Calculated properties

a rutile cell of 8 TiO$_{2}$ formula units with 1 Ti replaced with Mg and 1 O atom removed (most stable configuration found, (101)-oriented film pseudomorphic on MoO$_{2}$, P1 symmetry) was studied in r2SCAN+rVV10 (remark: not checked against measurements; for one orientation of the dopants; the film keeps a shear from its dopants' order), where its strain imposed on the film's plane through the basal lattice constant (positive if tensile) equals 5.43 % and its strain imposed on the film's plane through lattice constant c (positive if tensile) equals -6.75 %.